Simulation summary

r2SCAN+rVV10 gives FeB-type PtY (010) (film thickness 9.0 Å) (remark: doubtful: it includes the strain energy of another functional's geometry) a surface energy of 1.68 J/m².
WC+SOC gives W2PtCuAl8 (space group P4/mmm) a density of states within about 0.4 eV of the Fermi level of 0.187 states/eV per atom.